Computed values

- yttrium aluminum silicide Y2Al3Si4 (space group Cmce): r2SCAN meta-GGA nearest neighbours (Al–Si) 2.48 Å, nearest neighbours (Y–Si) 3.02 Å
- Pt-Cu-Ga compound Pt4CuGa (space group C2/m): r2SCAN meta-GGA resistivity times mean free path along worst axis 12.1 ×10⁻¹⁶ Ω m²
- Fr2CoMnS4 (space group Fddd): r²SCAN+rVV10 mean Bader basin volume (Fr) 41.5 Å³, mean Bader basin volume (Co) 11.7 Å³, mean Bader basin volume (Mn) 11.4 Å³, mean Bader basin volume (S) 32.2 Å³
- TbErO2(O2) (space group Cm): r2SCAN meta-GGA distance to the next valence band 0.10 eV
- ordered SrMg1.5Zn0.5 (space group R-3m): r2SCAN meta-GGA formation energy -0.10 eV per atom
- Y-Mg-Au compound Y5MgAu4 (space group P4/mmm): r2SCAN meta-GGA field gradient Vzz (Mg) 0.32 ×10²¹ V/m², field gradient's asymmetry (Mg) 0.00, quadrupole coupling size (Mg) 1.55 MHz, highest NQR line (Mg) 0.465 MHz
- MnFe2(PO4)2·2H2O (space group P-1): r²SCAN+U energy above hull 25 meV/atom, density 3.69 g/cm³
- lanthanum nickel iridium germanide LaNiIrGe2 (space group P4/nmm): r2SCAN meta-GGA states at Fermi level with spin-orbit coupling 0.36 per eV per atom
- dashkovaite (magnesium formate dihydrate): r²SCAN+rVV10 electrons per atom (filled shells, H 1s) 0.5, band centre from the valence band top (filled shells, H 1s) -5.69 eV, electrons per atom (filled shells, C 2p) 2.0, band centre from the valence band top (filled shells, C 2p) -5.46 eV, electrons per atom (filled shells, O 2p) 4.9, band centre from the valence band top (filled shells, O 2p) -2.90 eV
- Cu-Au-Al compound Cu5Au6Al (space group P2/m): r2SCAN meta-GGA permittivity at 633 nm (ε1) -12, permittivity at 633 nm (ε2) 7.0
- lithium dysprosium telluride LiDyTe2 (space group P-3m1): r²SCAN+rVV10 (remark: 4f levels left out) calculated band gap 1.16 eV
- magnesium nickel boride MgNi12B5 (space group Immm): r2SCAN meta-GGA absorption of a small sphere in water (400 to 700 nm) 18 μm²/μm³, absorption of a small sphere in water (700 to 1350 nm) 4.4 μm²/μm³
- zirconium niobium silver germanide ZrNbAg2Ge4 (space group P4mm): r2SCAN meta-GGA permittivity at 633 nm (ε1) 2.0, permittivity at 633 nm (ε2) 31
- K2NiF4-type Sr2CrO4: r²SCAN+U shifted to the HSE06 gap refractive index at 589 nm (across c) 2.24, refractive index at 589 nm (along c) 2.31
- tantalum nickel antimonide Ta3Ni5Sb5 (space group C2): r2SCAN meta-GGA formation energy -0.32 eV per atom
- cesium lead uranium oxide Cs4PbU3O12 (space group Im-3m): r2SCAN meta-GGA electron density of states mass 29 m_e, effective density of conduction states at 300 K 4e+21 per cm³, distance to the next conduction band 0.00 eV, hole mass 4.7 m_e, hole density of states mass 13 m_e, effective density of valence states at 300 K 1.1e+21 per cm³